formula	space group	method	result
CaLa4Bi5	Immm	r2SCAN+rVV10	Bi 6p-band center vs. E_F (occupied states) -1.21 eV
La₆SbP₂Te₃	No. 12	r2SCAN+rVV10	Te 5p-band center vs. E_F (occupied states) -3.54 eV